Calculated properties

Within DFT-r2SCAN, Cu6GeWS8 in P63mc (temp. 300 K) is found to have a size of cubic forces relative to harmonic forces in per cent for classical thermal motion of 20, a percentage of the inverse lifetime of heat-carrying phonons due to four-phonon collisions of 11 and an off-diagonal contribution to lattice thermal conductivity in percent of 2. Zn2InSbO6 in R3 was studied in DFT-r2SCAN, where its E above hull equals 13 meV/atom, its cohesive energy (E_coh) equals 4.17 eV/atom, its crystallographic density Dx equals 6.79 g/cm³ and its DFT+SOC formation energy equals -1.670 eV/atom.